Computed values

crystal  symmetry  method  rigidity modulus [GPa]  elastic modulus (E) [GPa]
La₂Co₂Rh₃B₄  Fmmm, no. 69  r²SCAN  95  244
LiCa2Si2  P4/mbm  r²SCAN  29  71
Co₃InC  Pm-3m, no. 221  r²SCAN  107  274
MgCrV(PO₄)₂F₂  P-1, no. 2  r2SCAN+U  61  154
melilite-type Gd₂Be₂GeO₇  -  r²SCAN  86  219
W₂Si  Fddd, no. 70  GGA-PBEsol  156  398
Ba₃AlSb₃  Cmce, no. 64  r²SCAN  17  44
Mn₂Ga₅  P4/mbm, no. 127  r²SCAN  60  147
CeYRh₄  F-43m, no. 216  r²SCAN  55  148
Cd2ZnS3  Cmc21  r²SCAN  22  59
BaCr₂O₄  Pmmn, no. 59  r2SCAN+U  51  135
paramelaconite (Cu₄O₃)  -  GGA-PBEsol  19  54
ScInTe₃  R3m, no. 160  r2SCAN+rVV10  17  42
MgGa₂SiN₄  I-42m, no. 121  r²SCAN  111  280
Mn₂FeB₂  P4/mbm, no. 127  r²SCAN  163  393
NaSCN (sodium rhodanide)  Pnma, no. 62  r²SCAN  8  21